Calculated properties

| crystal | symmetry | system | theory | remark | result |
|---|---|---|---|---|---|
| MgCo5 | P-62m, hexagonal | - | DFT-HSE06 | doubtful: the run may have ended in a false, metastable or unconverged electronic or spin state; without LO-TO splitting | highest Γ-point phonon frequency 317 cm⁻¹ |
| TlPS2Se2 | P1, triclinic | at the lattice parameters of InPS2Se2 | DFT-PBEsol | doubtful | ε_∞ (isotropic average) 9.622; directionally averaged long-wavelength refractive index 3.102 |
| Y6InBiO2 | Fm-3m | -0.5% uniaxial strain along [110] | DFT-PBEsol | - | calculated band gap E_g 0.0 eV |
| LaIrSn3 | I4mm | - | DFT-r2SCAN | - | e-ph resistivity at 300 K (I ∥ ab) 35.85 μΩ cm; phonon-limited electrical resistivity ρ_c at 300 K 26.57 μΩ cm; electron-phonon coupling parameter 0.296; electron mean free path at 300 K 9.033 nm |
| Fe3Si | Fm-3m | -3.6% uniaxial strain along [110] | MACE-MPA-0 (machine-learned potential) | - | lowest ω_opt(Γ) (< 0 if imaginary) 191.6 cm⁻¹ |
| Pb2Zn3CdO6 | C2, monoclinic | - | DFT-r2SCAN | - | calculated band gap E_g 1.8 eV |
| InGa3Al3Sb7 | R3m, rhombohedral | - | DFT-r2SCAN | without LO-TO splitting | highest Γ-point phonon frequency 327 cm⁻¹ |
| Zr3Bi2 | R-3m, rhombohedral | at the lattice parameters of Ti3Bi2 | DFT-PBEsol | - | calculated band gap E_g 0.0 eV |
| Y2Se3 | C2/c, monoclinic | - | DFT-PBEsol | - | formation energy per atom -1.9 eV atom⁻¹ |
| CdHgZn2S4 | Cm, monoclinic | at 4 GPa | DD-r²SCANH | - | calculated band gap E_g 2.5 eV |
| Rh2PdZn3 | P4/mmm, tetragonal | - | DFT-PBEsol | without LO-TO splitting | highest Γ-point phonon frequency 231 cm⁻¹ |
| Y2Sc6C | Fm-3m, cubic | - | DFT-PBEsol | - | Poisson's ratio (Voigt–Reuss–Hill average) 0.319; longitudinal wave speed c_L in a polycrystal 4.612 km s⁻¹; S-wave velocity of the polycrystalline material 2.377 km s⁻¹; θ_D from the mean sound velocity 278.2 K |
| HfZr3V4Ge4 | I4mm, tetragonal | - | DFT-PBEsol | - | B_0 163 GPa |
| Sb2ZrO5 | Cmc2_1, orthorhombic | - | DFT-r2SCAN | - | lowest ω_opt(Γ) (< 0 if imaginary) 50.59 cm⁻¹; ε_∞ (isotropic average) 4.788; directionally averaged long-wavelength refractive index 2.188 |
| In4BAs4Sb | R3m, rhombohedral | - | SevenNet-0 (machine-learned potential) | - | G_VRH 6.43 GPa; VRH Young's modulus 18.43 GPa; single-crystal elastic constant C11 50.02 GPa; single-crystal elastic constant C12 46.36 GPa; single-crystal elastic constant C13 34.43 GPa; single-crystal elastic constant C33 85.08 GPa |
| Zn3Ga3Te2SeI3 | P31m, trigonal | - | HSE06+D3 | - | lowest ω_opt(Γ) (< 0 if imaginary) 46.61 cm⁻¹ |